DFT results

r2SCAN meta-GGA predicts that monoclinic Pt2S8SnTi (C2/m, monoclinic) has a d_min(Pt–first shell) of 2.390 Å and a maximum first-shell bond length around platinum of 2.409 Å.
DFT (PBEsol) gives monoclinic Co4Ni3Pt (C2/m, monoclinic) a d_min(Pt–first shell) of 2.498 Å and a maximum first-shell bond length around platinum of 2.567 Å.
r2SCAN meta-GGA predicts that Pd2Pt7AuAg (Cm) has a d_min(Pt–first shell) of 2.742 Å and a maximum first-shell bond length around platinum of 2.957 Å.
r2SCAN meta-GGA predicts that monoclinic AlCuPt2 (P2/m, monoclinic) has a d_min(Pt–first shell) of 2.613 Å and a maximum first-shell bond length around platinum of 2.863 Å.
r2SCAN+D3(BJ) gives monoclinic PtTe4Ti (P2/m, monoclinic) a d_min(Pt–first shell) of 2.694 Å and a maximum first-shell bond length around platinum of 2.742 Å.